{"formula": "amorphous InGaZnO4", "case": "O atom (bonded to 1 Ga and 3 Zn; 3.43 Å from the defect) at interstitial H (charge -1; as H on metal; nearest metals Zn at 1.8 Å, In at 1.8 Å, In at 2.6 Å, In at 3.2 Å and Ga at 3.3 Å)", "xc": "r²SCAN", "remark": "not checked against measurements; a learned potential made the glass; usually not the lowest form at this charge; includes a lasting rearrangement of the glass; without the cell's charged background, about 0.2 eV higher per unit of positive charge; with the core hole its sign may differ", "initial-state O 1s binding-energy shift (relative to its element's mean in the defect-free film) [eV]": 0.59, "initial-state O 1s binding-energy shift (relative to the same atom without the defect) [eV]": 0.15}
{"formula": "In-Ga-Zn oxide (amorphous, 3:1:1 metal atomic ratio)", "case": "O atom (bonded to 2 In and 1 Zn; to 2 In and 2 Zn without the defect; 2.99 Å from the defect) at an O vacancy holding one H (charge -1; as H on metal; the missing O was bonded to 2 In and 1 Zn; nearest metals Ga at 1.1 Å, Zn at 1.8 Å, Zn at 2.0 Å, In at 3.3 Å and Zn at 3.4 Å)", "xc": "r²SCAN", "remark": "not checked against measurements; a learned potential made the glass; it may ionize in a larger cell; metals trap two of the electrons, and in HSE06 such forms are almost never as stable as charge +1; without the cell's charged background, about 0.2 eV higher per unit of positive charge; with the core hole its sign may differ", "initial-state O 1s binding-energy shift (relative to its element's mean in the defect-free film) [eV]": -0.01, "initial-state O 1s binding-energy shift (relative to the same atom without the defect) [eV]": 0.10}
{"formula": "In-Ga-Zn oxide (amorphous, 1:1:2 metal atomic ratio)", "case": "O atom (bonded to 3 In and 1 Zn; 2.59 Å from the defect) at interstitial H (charge -1; as H on metal; nearest metals Zn at 1.7 Å, Zn at 1.9 Å, In at 2.2 Å, Zn at 2.7 Å and Ga at 3.5 Å)", "xc": "r²SCAN", "remark": "not checked against measurements; a learned potential made the glass; usually not the lowest form at this charge; without the cell's charged background, about 0.2 eV higher per unit of positive charge; with the core hole its sign may differ", "initial-state O 1s binding-energy shift (relative to its element's mean in the defect-free film) [eV]": 0.48, "initial-state O 1s binding-energy shift (relative to the same atom without the defect) [eV]": -0.20}
{"formula": "amorphous In-Ga mixed oxide with a molar In-to-Ga ratio of 3:1", "case": "O atom (bonded to 3 In and 1 Ga; 3.46 Å from the defect) at an O vacancy holding two H (charge 0; as two H on metals; the missing O was bonded to 2 In and 2 Ga; nearest metals Ga at 2.1 Å, In at 2.1 Å, Ga at 2.2 Å, In at 2.5 Å and Ga at 3.3 Å)", "xc": "r²SCAN", "remark": "not checked against measurements; a learned potential made the glass; with the core hole its sign may differ", "initial-state O 1s binding-energy shift (relative to its element's mean in the defect-free film) [eV]": 0.33, "initial-state O 1s binding-energy shift (relative to the same atom without the defect) [eV]": 0.03}